DFT results

HSE06-D3(BJ)//r2SCAN+rVV10 with a ωB97M-V cluster correction predicts that the reaction O-MoCl4* + iPrOH → O-MoCl3(OiPr)* + HCl (co-reactant's ligand exchange; following O-H* + MoCl5 → O-MoCl4* + HCl; the grafted Mo is bonded to one O of the surface) on α-cristobalite SiO2(101) with 4.9 single Si-OH groups per nm² (in-plane supercell area 1.63 nm²) (remark: not checked against measurements) has an adsorption energy before reaction (negative if bound) of -1.15 eV, a reaction energy (from the separated reactants to the separated products) of 0.03 eV, a reaction energy (from the separated reactants to the adsorbed products, before desorption) of -0.25 eV and a desorption energy of the gaseous product of 0.29 eV.

r2SCAN+rVV10 gives the reaction SiH2Cl2(g) → SiH2Cl* + Cl* (dissociative adsorption) at two neighbouring atoms of a step's edge (bare Si and bare Si) on otherwise H-covered Si(001)-2×1 with unrebonded SB steps (4.73 nm² cell) (remark: not checked against measurements) an adsorption energy before reaction (negative if bound) of -0.35 eV and a reaction energy (from the separated reactants to the product) of -2.29 eV.

r2SCAN+rVV10 gives the reaction BH3(g) → BH2* + H* (dissociative adsorption) at the two atoms of one dimer (bare Ge and bare Ge) on clean Si0.5Ge0.5(001)-2×1, strained to the lattice of Si (−2.0%) (2.36 nm² cell) (remark: not checked against measurements; one random arrangement of the alloy) an adsorption energy before reaction (negative if bound) of -1.46 eV and a reaction energy (from the separated reactants to the product) of -1.43 eV.

ωB97M-V//r2SCAN+rVV10 with a CCSD(T) cluster correction predicts that the etch step (*N)SiF3 + NH3(g) → *NH + SiF3(NH2)(g) (NH3 breaking the last Si-N back bond; once the site has reacted with 2 HF) on β-Si3N4(0001) with surface densities of 6.0 NH2/nm² and 6.0 NH/nm² (1.50 nm² slab cell) (remark: not checked against measurements) has an adsorption energy before reaction (negative if bound) of -0.53 eV and a reaction energy (from the separated reactants to the separated products) of 0.23 eV.

rev-vdW-DF2//r2SCAN+rVV10 gives the etch step H(g) → H (on its neighbour Ge), with none of the surface's bonds parted (the first reaction of H• near the Ge-Ge back bond of (*Ge)3GeCl) on Ge(111), with one Cl on each top Ge atom (1.25 nm² cell) (remark: not checked against measurements) an adsorption energy before reaction (negative if bound) of -0.06 eV and a reaction energy (from the separated reactants to the product) of -0.53 eV.

rev-vdW-DF2//r2SCAN+rVV10 gives the etch step (*C)2SiH2 + H(g) → (*C)SiH3 + *C• (H• breaking the Si-C back bond, from the Si side; once the site has reacted with 1 H2) on 4H-SiC(0001) slab whose top-layer Si atoms are each capped with a single H (A_cell = 0.98 nm²) (remark: not checked against measurements; on the hexagonally stacked one of this polytype's two terraces) an adsorption energy before reaction (negative if bound) of -0.08 eV.

HSE06-D3(BJ)//r2SCAN+rVV10 gives the etch step *HfF3 + HF(g) → *HfF3-F + H (on 1 O) (HF splitting its H-F bond; once the site has reacted with 3 HF) on clean amorphous HfO2 surface (1.19 nm² slab cell) (remark: not checked against measurements; one patch of a glass that a learned potential made) an adsorption energy before reaction (negative if bound) of -1.14 eV.